Calculated properties

- Al4SbAs3 (P-43m), As on Al's site: r2SCAN+rVV10 with HSE06 band edges zero phonon line (hole capture at charge 0) 0.81 eV, relaxation energy (hole capture at charge 0) 0.14 eV, mean phonon energy (hole capture at charge 0) 31 meV, lower bound on the Huang Rhys factor (hole capture at charge 0) 4.5, classical barrier to nonradiative capture (hole capture at charge 0) 0.81 eV, emission peak if radiative (hole capture at charge 0) 0.67 eV